[GGA-PBEsol] clean Ru(0001) surface, band of the antisymmetric Mo-O stretch of O bonded to Mo and Ru (one mode per cell) at the reacting site before the step MoO2Cl* → MoO2* + Cl* (earlier: MoO2Cl2 dissociates at its bond to Cl), 1.0 nm² surface cell (remark: not checked against measurements): infrared intensity (per cell, field normal to the surface) = 0.0 km/mol
[rev-vdW-DF2] (101) surface of α-cristobalite SiO2 with 4.9 Q³ silanols/nm², band of the antisymmetric C-H stretch of CH3 bonded to C (4 modes per cell) at the reacting site after the step O-H* + SiMe3(NEt2) → O-SiMe2(NEt2)* + CH4, 1.6 nm² surface cell (remark: not checked against measurements; the product may have lower forms): infrared intensity (per cell, field normal to the surface) = 14 km/mol
[GGA-PBEsol] H/Si(100)-(2×1) at 1 ML coverage (one H on each dimerized Si), band of the Si-H stretch of SiH bonded to three Si (3 modes per cell) at the reacting site before the step Si-H* + Hf(NEt2)4 → Si-Hf(NEt2)3* + HNEt2, 1.2 nm² surface cell (remark: not checked against measurements): infrared intensity (per cell, field normal to the surface) = 41 km/mol
[rev-vdW-DF2] Ge(100)-(2×1) surface made up of H–Ge–Ge–OH dimers with all OH groups on one side of the row, band of the bend of GeH bonded to three Ge (6 modes per cell) at the reacting site after the step O-H* + HfCl4 → O-HfCl3* + HCl, 1.3 nm² surface cell (remark: not checked against measurements; the product may have lower forms): infrared intensity (per cell, field normal to the surface) = 2.4 km/mol